Simulation summary

Compound, Space group, Case, Method, Nearest-neighbor distance of Bi at the dislocation core [Å], "Löwdin Q(Bi), core site [e]", "Distance r from the core center, most stable site [Å]", Excess Voronoi volume of its most stable site in the clean dislocation core [%]
cubic Nb, #229, "bismuth replacing niobium at the pure edge (1/2)⟨111⟩ dislocation, Burgers vector b = 1/2⟨111⟩, ξ = ⟨112⟩, glide on (110), linear defect density of 1 per 8.0 Å", GGA-PBEsol, 2.88, -0.13, 1.9, 12.2